DFT results

In3GaAl3P7 (Cm, No. 8), neutral In antisite on the Al site (In_Al) (site 2 of 3), 42-atom host supercell; HSE; computed largest spacing between adjacent energy levels near the Fermi level 1.883 eV; computed HOMO-LUMO gap 1.883 eV
NbRu5Si4 (P4/mmm), (110) surface, 6.2 Å film; GGA-PBEsol; computed band-gap energy 0.0 eV
LaNi2BiSb (100) (P4/nmm, No. 129), d_slab = 4.5 Å; PBEsol+DMFT; max. long-lived d moment (PM state) 0.095 μ_B; largest instantaneous d-shell moment m_inst 0.993 μ_B; quasiparticle mass enhancement 1.287
Y3Ag3Si2Ge (P31m, No. 157), Si-site Sb (Sb_Si), substitution level 1/6; GGA-PBEsol; DOS within ~0.4 eV of E_F 0.227 states/eV per atom
HgSnS (11-20) (P3m1, No. 156), d_slab = 5.9 Å; HSE12; electron affinity 3.2 eV
NbNi2Al3 (P4/mmm, No. 123); r²SCAN; DOS within ~0.2 eV of E_F 0.386 states/eV per atom
Fr2LiYAt6 (I4/mmm, No. 139), At-site Br (Br_At), substitution level 1/18; r²SCAN (remark: doubtful: the k-mesh, or the interpolation on it, may be too coarse); lattice parameter a 8.758 Å; lattice constant c 12.31 Å
Mn2IrCo2NiGa2 (P-4m2, No. 115), Co-site Fe (Fe_Co) (site 1 of 2), substitution level 1/8; r²SCAN; ΔE_sub 0.9 eV